* triclinic Pt5Se7Te3 (P1, #1), P(Te) defect (site 3 of 3), 1 of 6 replaced: rVV10 substitutional energy 0.21 eV
* orthorhombic Ga2InPd8 (Immm, #71): PET-OMAD-S (machine-learned potential) minimum optical phonon frequency ω_min at the Γ point (imaginary modes negative) 78.61 cm-1
* monoclinic CaGe3S4 (Pm, #6), neutral V(S) defect (site 4 of 4), supercell of 32 atoms: r2SCAN+rVV10 calculated maximum gap around the Fermi energy 0.602 eV, calculated occupied-unoccupied gap 0.602 eV
* Zn4Al3 (P63/m): HSE D(E) averaged from about 0.4 eV below to about 0.4 eV above EF 0.316 states/eV per atom
* monoclinic PtSn3S8 (P2/m, #10), sheet, number of layers: 1: r2SCAN+D3(BJ) conduction band minimum below the vacuum level 4.83 eV
* IrCu2Al9 (P4/mmm), neutral Ir vacancy, 48-atom cell, from the pure elements: r2SCAN-L (remark: doubtful: it includes the strain energy of another functional's geometry) ΔEf 2.48 eV
* cubic Ni3MnTe4 (P-43m, #215): MS1 (remark: not the ground state; doubtful: it includes the strain energy of another functional's geometry) formation enthalpy -0.16 eV atom⁻¹
* monoclinic SnAuPd3 (C2/c, #15), (001) surface plane, slab thickness = 6.9 Å: r²SCAN D(E) averaged from about 0.2 eV below to about 0.2 eV above EF 0.460 states/eV per atom
* orthorhombic Cu5Co2 (Immm, #71), (100) surface plane, slab thickness = 4.9 Å: r²SCAN maximum atom-resolved spin moment 2.022 μ_B
* trigonal ZnCdMgSe3 (P3m1, #156), (11-20) surface plane, slab thickness = 4.2 Å: HISS calculated electronic band gap 3.71 eV
* hexagonal PbHgSr (P6_3mc, #186), (11-20) surface plane, slab thickness = 7.5 Å: r²SCAN surface energy γ 0.62 J m-2
* orthorhombic Mo5WNb6 (Immm, #71), (001) surface plane, slab thickness = 6.8 Å: GGA-PBEsol D(E) averaged from about 0.2 eV below to about 0.2 eV above EF 1.181 states/eV per atom
* InAl2B2As5 (R3m), (11-20) surface, 7.6 Å film: GGA-PBEsol surface energy γ 0.45 J m-2
* monoclinic Ga2PtMgSr (C2, #5), Ca(Sr) defect, 1 of 5 replaced: BLYP D(E) averaged from about 0.4 eV below to about 0.4 eV above EF 0.490 states/eV per atom
* monoclinic MoLaO4 (C2/c, #15), (010) surface plane, slab thickness = 17.2 Å: r²SCAN calculated electronic band gap 0.16 eV
* Hf2Ti2SnS10 (C2/m): r2SCAN+D3(BJ) volume 21.3 Å^3/atom